First-principles data

According to r²SCAN (on a learned potential's structures, which DFT didn't relax again where its forces were small, with any size correction from that potential's own relaxations), PrAlO3 (R-3c) (ion: O, by: vacancy, directions: 3) has an Em (O vacancy, 3D) of 0.74 eV.